Computed values

At the hybrid DFT (HSE06) level, a (110)-oriented film of W6Ag (t_film ≈ 8 Å, surface ∥ parent {521}_cubic, outermost W → Re) shows a work function of 4.36 eV. According to HSE12s+SOC, a (100)-oriented Cu2HfS3 surface (P21/m, no. 11) (thickness t = 12.1 Å) has a calculated Eg (direct) of 1.588 eV. According to DFT-PBEsol, a substitutional Fe impurity at the Ti site (Fe_Ti) in D022 TiAl3 (1 in every 9 substituted) has a density of states N(E) averaged over approximately EF ± 0.4 eV of 0.455 states/eV per atom, a spin polarisation near the Fermi level of 1.32 %, a total magnetization of the cell of 1.905 μB and a largest local magnetic moment (spin contribution) of 1.669 μB. At the HISS level, a (001)-oriented PdAg2 surface (Pnma, no. 62) (thickness t = 9.1 Å) shows a calculated band-gap energy of 0.00 eV. According to optB88-vdW, Cd substituting for Al (next to 2 As and 2 P) in Ga2Al2PAs3 (Amm2) (1 in 8) has a calculated largest energy gap near the Fermi level of 1.055 eV and a calculated HOMO-LUMO energy gap ΔEHL of 0.000 eV. At the vdW-DF-cx level, Ca4Au3Bi (R-3m, no. 166) shows a heat of formation of -0.81 eV atom⁻¹. According to optPBE-vdW, a substitutional Ti impurity at the Zr site (Ti_Zr) (14-fold site) in Zr3Pt5 (P4/mmm, no. 123) (1 in every 12 substituted) (remark: doubtful: it includes the strain energy of another functional's geometry) has a substitution energy E_sub of 0.53 eV. According to hybrid DFT (HSE06), Sr2Mo3WS12 (C2) has a calculated band-gap energy of 1.15 eV. At the DFT (r2SCAN) level, Hg substituting for Al in ScAlN2 (Pmc21) (1 in 8) (remark: doubtful: the moment doesn't fit the electron count, so bands are partly filled on this k-mesh) shows a total magnetization of the cell of 0.866 μB and a largest local magnetic moment (spin contribution) of 0.170 μB. According to SCAN, rock-salt VN (Fm-3m) has a density of states N(E) averaged over approximately EF ± 0.4 eV of 0.830 states/eV per atom. According to hybrid DFT (HSE06), a (110)-oriented TiTaNb2N4 surface (P4mm, no. 99) (thickness t = 4.3 Å) has a work function of 2.59 eV. According to r²SCAN+SOC, a neutral Mo vacancy (V_Mo) in MoRh2 (Cmcm, no. 63) (supercell size: 36 atoms) has a density of states N(E) averaged over approximately EF ± 0.4 eV of 0.877 states/eV per atom. According to DFT-PBEsol, Hf3Co2Si2Ge (Cmc21, no. 36) has a heat of formation of -0.83 eV atom⁻¹. According to DFT-PBEsol, a neutral Cl vacancy (V_Cl) in a sheet of AgBrCl (36-atom simulation cell, with respect to the elemental phases) has a formation energy of 0.82 eV. According to hybrid DFT (HSE06), a (010)-oriented NaO3 surface (Imm2, no. 44) (thickness t = 16.2 Å) has a work function of 5.76 eV. At the PET-OMAD-S (machine-learned potential) level, the (100) surface of SrZn2Al2 (I4/mmm) (6.3 Å film) shows a γ_surf of 0.93 J m⁻². According to DFT-PBEsol, TiNb2Ru6Al3 (Immm) has a Debye temperature from elastic constants of 492.5 K. According to r²SCAN+SOC, PdAu6In2 (C2/m) (remark: doubtful: it includes the strain energy of another functional's geometry) has a heat of formation of -0.20 eV atom⁻¹. At the HISS level, a (100)-oriented CaInO2Cl surface (C2/m, no. 12) (thickness t = 5.4 Å) shows a calculated band-gap energy of 3.55 eV. According to optB88-vdW, a (110)-oriented ScAuZnAl surface (F-43m, no. 216) (thickness t = 6.8 Å) has a work function of 4.34 eV. At the DFT (r2SCAN) level, BaAgAlGe2 (I-4m2, no. 119) shows a cell parameter a of 4.558 Å and a c of 10.92 Å. According to DFT (LDA), a substitutional In impurity at the Ga site (In_Ga) in Mg2Ir5GaB2 (P4/mbm, no. 127) (1 in every 4 substituted) (remark: doubtful) has a density of states N(E) averaged over approximately EF ± 0.4 eV of 0.315 states/eV per atom. At the HISS level, a (010)-oriented W7Ag surface (Cmmm, no. 65) (thickness t = 8.9 Å) shows a density of states N(E) averaged over approximately EF ± 0.2 eV of 0.556 states/eV per atom. At the r²SCAN+SOC level, Pb4SnSeTe4 (I4mm) (remark: doubtful: the gap is so narrow that the bands may be crossed or inverted) shows a calculated band-gap energy of 0.06 eV. According to DFT-PBEsol, a (11-20)-oriented BaCaAs2 surface (P-6m2, no. 187) (thickness t = 7.1 Å) has a γ_surf of 0.78 J m⁻². According to r²SCAN+SOC, a (001)-oriented ScPtAl surface (Pnma, no. 62) (thickness t = 7.5 Å) has a work function of 3.64 eV. At the hybrid DFT (HSE06) level, the (11-20) surface of Tl2MnSnCl6 (R-3) (11.1 Å film) (remark: not the ground state) shows a largest local magnetic moment (spin contribution) of 4.527 μB. At the DD-RSH-CAM level, a substitutional W impurity at the Mg site (W_Mg) (site 1 of 2) in Mg3V2O8 (Cmce, no. 64) (1 in every 6 substituted) (remark: doubtful: differences from other cells or methods may come from unequal k-meshes, smearings or other settings) shows a largest local magnetic moment (spin contribution) of 1.403 μB. At the DFT (r2SCAN) level, a substitutional Mn impurity at the Pt site (Mn_Pt) in PtPdCuSn (I-4m2, no. 119) (1 in every 8 substituted) shows a cell parameter a of 4.065 Å, a c of 7.478 Å, an average distance from the impurity site to the 12 nearest atoms of 2.784 Å and a volume change per atom of 0.191 %. According to DFT (r2SCAN), a substitutional Sc impurity at the Au site (Sc_Au) in TiAu2 (I4/mmm, no. 139) (1 in every 18 substituted) has a cell parameter a of 3.437 Å, a c of 8.695 Å, an average distance from the impurity site to the 10 nearest atoms of 2.870 Å and a volume change per atom of 1.439 %. According to DFT-PBEsol, BiSbIn2O6 (R3, no. 146) has a hole effective mass (harmonic mean over directions) of 1.997 m0 and a ΔE_mix vs. R3c BiInO3 and R3c SbInO3 of 8.950 meV/atom. At the hybrid DFT (HSE06) level, a substitutional Na impurity at the Ta site (Na_Ta) in Ba2LaTaO6 (R-3, no. 148) (1 in every 4 substituted) (remark: doubtful) shows a total magnetization of the cell of 4 μB.